{"compound": "BaIr2", "space_group": "P4332", "system": "(001) surface, 8.4 Å film", "method": "DFT (LDA)", "remark": "doubtful: it includes the strain energy of another functional's geometry", "surface energy [J/m²]": 1.88}
{"compound": "Au5In2Sb2 (gold indium antimonide)", "space_group": "P-3m1", "system": "(10-11) face, film thickness 13.7 Å", "method": "DFT-PBEsol", "surface energy [J/m²]": 0.43}
{"compound": "Hf-Au-Cu compound Hf2Au3Cu", "space_group": "P4mm", "system": "(110) face, film thickness 7.4 Å", "method": "r2SCAN+rVV10", "surface energy [J/m²]": 1.58}
{"compound": "Mn-Fe compound MnFe7", "space_group": "Cmmm", "system": "(010) face, film thickness 9.8 Å", "method": "SevenNet-l3i5 (machine-learned potential)", "surface energy [J/m²]": 1.83}
{"compound": "Y-Ag-Zn compound Y3AgZn2", "space_group": "P4/mmm", "system": "(110) face, film thickness 7.5 Å", "method": "DFT-HSE06", "remark": "doubtful: it includes the strain energy of another functional's geometry", "surface energy [J/m²]": 1.14}
{"compound": "SrRuPb2O6 (strontium ruthenium lead oxide)", "space_group": "P2_1/c", "system": "(001) face, film thickness 16.6 Å", "method": "DFT-HSE06", "remark": "doubtful: it includes the strain energy of another functional's geometry", "surface energy [J/m²]": 0.51}
{"compound": "Au-Cu-Sn-Bi compound AuCu3Sn2Bi2", "space_group": "P3m1", "system": "(11-20) face, film thickness 10.7 Å", "method": "DFT-r2SCAN", "surface energy [J/m²]": 0.68}
{"compound": "CaGa3Al", "space_group": "I4mm", "system": "(100) surface, 13.0 Å film", "method": "OFR2", "remark": "doubtful: it includes the strain energy of another functional's geometry", "surface energy [J/m²]": 0.78}
{"compound": "TiTaNbRu3", "space_group": "P4mm", "system": "(110) surface, 6.5 Å film", "method": "DFT-HSE06", "remark": "doubtful: it includes the strain energy of another functional's geometry", "surface energy [J/m²]": 2.64}
{"compound": "Cu2Sb3 (copper antimonide)", "space_group": "R-3c", "system": "(10-11) face, film thickness 8.4 Å", "method": "DFT (LDA)", "surface energy [J/m²]": 0.87}
{"compound": "RhPt2Ni2Al5", "space_group": "P4/mmm", "system": "(110) surface, 4.2 Å film", "method": "r2SCAN+rVV10", "surface energy [J/m²]": 1.87}
{"compound": "Ca-Mg-In compound CaMgIn", "space_group": "Pnma", "system": "(100) face, film thickness 7.7 Å", "method": "DFT-r2SCAN", "surface energy [J/m²]": 0.81}
{"compound": "Ga2BAs2Sb(100) slab", "space_group": "Imm2", "system": "film thickness 3.9 Å", "method": "PET-MAD-S 1.6 (machine-learned potential)", "surface energy [J/m²]": 0.61}
{"compound": "Hf-Pd-Au compound Hf2Pd2Au", "space_group": "Cmcm", "system": "(110) face, film thickness 9.3 Å", "method": "OFR2", "remark": "doubtful: it includes the strain energy of another functional's geometry", "surface energy [J/m²]": 1.88}
{"compound": "Fe6Ge2P(10-10) slab", "space_group": "P-62m", "system": "film thickness 21.8 Å", "method": "DFT-HSE06", "remark": "doubtful: it includes the strain energy of another functional's geometry", "surface energy [J/m²]": 1.21}
{"compound": "ZrNi5B2 (zirconium nickel boride)", "space_group": "Immm", "system": "(100) face, film thickness 5.1 Å", "method": "DFT-r2SCAN", "surface energy [J/m²]": 2.68}